Simulation summary

| Compound | System | Method | Remark | Result |
|---|---|---|---|---|
| amorphous Si3N4 with 4.3×10¹⁴ cm⁻² NH2 and 4.3×10¹⁴ cm⁻² NH | bis(cyclopentadienyl)ruthenium adsorbed on a full inhibitor layer of acetylacetone (enol) (bound by Hacac + NH2* → C5H7O2* + NH3; 3.4 per nm²), less one molecule per cell,, simulation cell cross-section 1.16 nm² | transition-state theory on r2SCAN+rVV10 | not checked against measurements; one patch of a glass that a learned potential made; the slab has a lower form; with estimated vibrations | Arrhenius activation energy of molecular desorption (250 °C) 0.63 eV; log10 of the prefactor of molecular desorption in s⁻¹ (250 °C) 16.3; log10 of the rate constant of molecular desorption in s⁻¹ (150 °C) 8.8; log10 of the rate constant of molecular desorption in s⁻¹ (250 °C) 10.3; log10 of the rate constant of molecular desorption in s⁻¹ (350 °C) 11.2 |
| bare Cu(111) slab | iodoethane adsorbed, simulation cell cross-section 0.88 nm² | transition-state theory on r2SCAN+rVV10 | - | Arrhenius activation energy of molecular desorption (250 °C) 0.78 eV; log10 of the prefactor of molecular desorption in s⁻¹ (250 °C) 16.0; log10 of the rate constant of molecular desorption in s⁻¹ (150 °C) 6.7; log10 of the rate constant of molecular desorption in s⁻¹ (250 °C) 8.5; log10 of the rate constant of molecular desorption in s⁻¹ (350 °C) 9.7; log10 of the rate constant of molecular desorption in s⁻¹ (450 °C) 10.5 |
| amorphous SiO2 with 4.1 OH per nm² | bis(2,4-dimethylpentadienyl)ruthenium adsorbed on a full inhibitor layer of (dimethylamino)trimethylsilane (bound by SiMe3(NMe2) + H* → SiC3H9* + C2H7N; 2.8 per nm²), less one molecule per cell,, 1.45 nm² cell | transition-state theory on HSE06-D3(BJ)//r2SCAN+rVV10 | not checked against measurements; one patch of a glass that a learned potential made; the slab has a lower form; with estimated vibrations | Arrhenius activation energy of molecular desorption (250 °C) 0.71 eV; log10 of the rate constant of molecular desorption in s⁻¹ (150 °C) 10.5; log10 of the rate constant of molecular desorption in s⁻¹ (250 °C) 12.1 |
| bare W(110) slab | bis(tert-butylimido)bis(dimethylamido)molybdenum adsorbed on a full inhibitor layer of ethanol (bound by EtOH → C2H5O* + ½ H2; 6.7 per nm²), less one molecule per cell,, simulation cell cross-section 1.48 nm² | transition-state theory on optB88-vdW//r2SCAN+rVV10 | not checked against measurements; the reference layer relaxed to a lower form; with estimated vibrations | Arrhenius activation energy of molecular desorption (250 °C) 0.94 eV; log10 of the rate constant of molecular desorption in s⁻¹ (150 °C) 8.5; log10 of the rate constant of molecular desorption in s⁻¹ (250 °C) 10.7; log10 of the rate constant of molecular desorption in s⁻¹ (350 °C) 12.1 |